Calculated properties

gaseous Si(OMe)3(OCH2CF3), name: trimethoxy(2,2,2-trifluoroethoxy)silane; ωB97X-D3(BJ); shortest Si-O distance (center to ligand) 1.627 Å; longest Si-O distance (center to ligand) 1.641 Å; smallest O-Si-O angle 106 degrees; largest O-Si-O angle 115 degrees